DFT results

When ordered Na<sub>0.5</sub>Li<sub>0.5</sub>VSe<sub>1.5</sub>S<sub>0.5</sub> (space group No. 12) is calculated with r2SCAN meta-GGA, the mean electron mass is 0.90 electron masses.